Computed values

Within r²SCAN, C14 Ti2Ni3Si is found to have an average volume per atom of 12.4 Å3/atom.